First-principles data

Formula, Symmetry, System, Method, Remark, Result
HfN (hafnium(III) nitride), Fm-3m, "W(Hf) center, rich limits from the elemental reference phases or the onset of spontaneous vacancy formation, neglecting secondary compound phases", DFT-r2SCAN, not checked against measurements, "solution energy of W under Hf-rich conditions, relative to bulk W 3.27 eV; solution energy of W under N-rich conditions, relative to bulk W 2.39 eV"
NiAl (nickel monoaluminide), Pm-3m, "Pd(Al) center, rich limits from the elemental reference phases or the onset of spontaneous vacancy formation, neglecting secondary compound phases", optB86b-vdW on r2SCAN geometries, not checked against measurements, "solution energy of Pd under Ni-rich conditions, relative to bulk Pd -0.47 eV; solution energy of Pd under Al-rich conditions, relative to bulk Pd 0.59 eV"
TiAl3, I4/mmm, "H trapped at a vacancy of Ti, H next to 1 Ti and 3 Al, including the vacancy's formation, H taken from H2 gas, removed Ti referred to the pure element", r2SCAN+rVV10 on rescaled r2SCAN geometries, not checked against measurements; a site further from the vacancy may bind it more, E_sol (no ZPE) 2.96 eV; dissolution energy with r2SCAN zero-point correction 2.99 eV
low-density amorphous SiO2, -, "one Kr atom, at the minimum-energy site of one simulation cell, centre 3.5 Å from the closest atom of the guest-free glass, closest contact Kr···O = 3.50 Å", r2SCAN+rVV10, not checked against measurements; the glass is a bond-switching model, "solution energy (relative to the free gas, negative if bound) -0.33 eV; E_sol(with ZPE) − E_sol(without ZPE) 0.01 eV"